Simulation summary

formula & system & method & remark & fraction of the band's vibrational character from the assigned motion [%] \\
\hline
α-cristobalite SiO2(101) with 4.9 single silanols per nm² & band of the bend of CH bonded to two C and Ru (mixed with the wag of CH2 bonded to two C; the 2nd highest in wavenumber of 8 such; one mode per cell) at the reacting site after the step Ru(chd)(CO)3 → Ru(chd)(CO)2* + CO (chd = 1,3-cyclohexadiene), 1.6 nm² cell & r2SCAN+rVV10 & the product may have lower forms & 58 \\